Substitutional B on the Si site next to substitutional Ga on the Si site in alpha-quartz SiO2 (C1-symmetric defect with net charge -1) was studied in PBEsol at r2SCAN's lattice, where its average distance between the defect B atom and 3 neighboring O atoms equals 1.459 Å.